Q: What does r2SCAN ΔSCF on r2SCAN+rVV10 geometries give for a Cl atom (bonded to 2 La of the surface; accepting 3 H bonds from O) of reacted SiMe3Cl (split into C3H9Si (on O) and Cl (on La)) on (0001)-oriented hexagonal La₂O₃ with a hydroxylated surface carrying 10.0 OH sites per nm² (adsorption density 0.83 nm⁻²) (remark: not checked against measurements; one of several forms of this termination; the surface is metastable, as it has a lower form; other products may be lower)?
A: The initial-state part of the Cl 2p3/2 shift (relative to Cl bonded to Si in gaseous SiMe3Cl) is -2.37 eV.

Q: What does HISS give for the vacancy-Zn pair (V_{In}–Zn_{In}) in bixbyite indium(III) oxide (In sites: CN = 6 to O, d_avg = 2.18 Å, and CN = 6 to O, d_avg = 2.19 Å, M = 2 μB (q = 0), 1 μB (q = -1)) (remark: a lower electronic state was found; such values missed their lab check)?
A: The Franck–Condon relaxation energy in charge state 0 after a vertical transition from charge state -1 is 1.73 eV, the HR factor, q = 0, starting at the q = -1 geometry is 63, the effective phonon energy ħΩ in charge state 0, along the 0/-1 configuration coordinate is 25 meV, the Franck–Condon relaxation energy in charge state -1 after a vertical transition from charge state 0 is 1.97 eV, the HR factor, q = -1, starting at the q = 0 geometry is 60 and the effective phonon energy ħΩ in charge state -1, along the 0/-1 configuration coordinate is 31 meV.

Q: What does r2SCAN+rVV10 give for a neutral Si atom on Sb's site in AlSb(110) clean surface (1.61 nm² supercell) (remark: this method missed its lab check)?
A: The segregation energy from the sixth atomic layer to the top atomic layer, negative if favourable is 0.04 eV, the subsurface segregation energy from layer 6 to layer 2, negative if favored is -0.06 eV, the segregation energy from the 6th to the 3rd atomic layer, negative if favorable is 0.04 eV and the segregation energy to the 4th atomic layer from the 6th (negative = energetically favored) is -0.02 eV.

Q: What does HSE06 hybrid DFT give for missing O atom with 2 H atoms added, near the boundary of monoclinic HfO₂(001) on amorphous SiO₂ (2.0 Å deep in a-SiO₂, measured from interface 1) (remark: one site in one model; the passivant doesn't stay bonded at the defect)?
A: The spin-only total magnetic moment of the supercell, charge state +3 is 1 μB and the maximum Hirshfeld spin moment on a single atom (Hf), charge state +3 is 0.39 μB.

Task: estimate the PBEsol ΔSCF on r2SCAN+rVV10 geometries result for an N atom (in a molecule with no bond to the surface; bonded to 2 H and C) of intact adsorbed aniline on H_fcc/Ru(0001) at θ_H = 1 (adsorption density 0.99 nm⁻²) (remark: its lab check passed, but had no case like this).
Answer: binding energy of the N 1s photoemission line (zero at the Fermi level, calibrated using one measured line) 399.00 eV

Q: What does LAK ΔSCF on r2SCAN geometries give for an O atom (neighbours Ga at 1.80 Å (which has 4 O), Ga at 1.83 Å (5 O); 2.92 Å from the defect) at an O vacancy holding one H (charge -1; as H on metal; the missing O was bonded to 3 Ga; nearest metals Ga at 1.7 Å, Ga at 1.7 Å, Ga at 1.7 Å, Ga at 3.5 Å and Ga at 3.7 Å) in amorphous multicomponent oxide with In, Ga and Zn cations in a mole ratio of 1:4:1 (remark: not checked against measurements; a learned potential made the glass; metals trap two of the electrons, and in HSE06 such forms are almost never as stable as charge +1; without the cell's charged background, about 0.2 eV higher per unit of positive charge)?
A: The O 1s XPS binding energy shift vs. the mean over O atoms in the defect-free film is -1.24 eV.

Q: What does PBEsol on r2SCAN+rVV10 geometries give for perovskite BaZrO3 with 1 In for Zr and 1 Ta for Zr in 8 formula units (lowest arrangement found, stress-free, space group P-1, pseudocubic axes a ≤ b ≤ c) (remark: not checked against measurements; its symmetry isn't settled)?
A: The ⟨Z*aa⟩ of Ta is 7.23 e, the mean Born charge of tantalum in the b direction is 7.23 e, the mean Born effective charge Z*cc of Ta is 6.57 e, the ⟨Z*aa⟩ of In is 3.83 e, the mean Born charge of indium in the b direction is 3.83 e and the mean Born effective charge Z*cc of In is 4.02 e.

Q: What does rev-vdW-DF2 give for SiH₂I₂ on CoSi₂(111), Si-terminated, precovered with iPr-amd (1.3 nm⁻²) (1.49 nm² cell, iPr-amd: N,N'-diisopropylacetamidinate)?
A: The largest I-Si bond length inside the adsorbate is 2.48 Å and the Si–H bond length in the adsorbate is 1.49 Å.